1. AsCdCs2MgP (I2_12_12_1): DFT-PBEsol mixing enthalpy with respect to P-4m2 Cs2MgCdP2 and P-4m2 Cs2MgCdAs2 1.996 meV/atom